First-principles data

GGA-PBEsol run on wolframite-type InVO4 (P2/c), +0.8% biaxial strain in the (001) plane finished: hole effective mass (harmonic mean over directions) = 1.165 m_0, energy relative to the unstrained structure = 1.006 meV atom⁻¹, average in-plane stress (tensile positive) = 2.091 GPa
GGA-PBEsol run on PbSrCl6 (R-3m, No. 166), at the lattice parameters of SrPtCl6 (remark: doubtful) finished: hole effective mass (harmonic mean over directions) = 0.642 m_0